Simulation summary

formula & system & functional & remark & result \\
\hline
α-Al$_{2}$O$_{3}$ & $\mathrm{H_{i}}$-$\mathrm{Y_{Al}}$ pair, charge +1, C1 symmetry, local vibrational mode: the highest of 3, mainly a stretch of O-H & r2SCAN & rough, as the stretch pulls hard on its neighbours & vibrational frequency in the harmonic approximation 3256 cm-1; harmonic LVM frequency ω after D-for-H substitution at the defect 2370 cm-1; harmonic vibrational frequency with ¹⁸O substituted for ¹⁶O at an O site 0.99 Å from the defect H atom 3246 cm-1 \\
single nitrogen atom on the (110) face of copper & - & transition-state theory on RPBE with r2SCAN+rVV10's prefactor & the same calculation in r2SCAN+rVV10 missed its lab check on barriers & rate constant k$_{hop}$(25 °C) per path, second easiest direction 19 s⁻¹; rate constant k$_{hop}$(100 °C) per path, second easiest direction 4200 s⁻¹; rate constant k$_{hop}$(250 °C) per path, second easiest direction 2e+06 s⁻¹; rate constant k$_{hop}$(400 °C) per path, second easiest direction 5.9e+07 s⁻¹ \\
gas-phase ion-pair formation e⁻ + GeMe3(OiPr) → GeMe3⁻ + OiPr⁺ (rearranged) + e⁻ & - & PBE0-D3(BJ)//ωB97X-D3(BJ) & not checked against measurements & thermodynamic threshold energy at 0 K 8.42 eV \\
butanal adsorbed on amorphous SiO2 with 2.1 OSiMe3 and 2.1 OH per nm² & coverage 0.69 per nm², intact & r2SCAN+rVV10 & not checked against measurements; one small patch, and a learned potential made the glass; the surface is metastable, as it has a lower form; at best metastable, as a reacted form is lower in r2SCAN+rVV10 & ΔE$_{ads}$ (negative means binding) -0.72 eV \\